DFT-LDA predicts that Ga₂AlPAs₂ [I4̄m2] (remark: doubtful: it includes the strain energy of another functional's geometry) has a formation energy from the elements of -0.38 eV atom⁻¹.

r²SCAN gives Pt4Hg [R-3m] a formation energy from the elements of 0.07 eV atom⁻¹.

WC gives GaAl₃GeSb₂Te [Cm] (remark: doubtful: it includes the strain energy of another functional's geometry) a ΔE_mix vs. I4̄2m Ga₄GeSb₂Te and I4̄2m Al₄GeSb₂Te of 1.978 meV atom⁻¹.

PBEsol0 gives SrAlGaTe4 [I222] a theoretical band gap of 2.12 eV.

r2SCAN+rVV10 predicts that Al₃AsSb₂ [I4̄m2] has a formation energy from the elements of -0.32 eV atom⁻¹.

GGA-PBEsol predicts that Si₂CN₄ [Aea2] (+1% biaxial strain in the (001) plane) has a theoretical min. direct gap of 4.321 eV.

PET-OMAD-S (machine-learned potential) gives PdTeSe₄ [P2/m] a volume per atom of 22.2 A^3/atom.

r2SCAN+D3(BJ)-ATM predicts that LuGe2TaO8 [I-4] has an effective mass of electrons of 1.72 m0.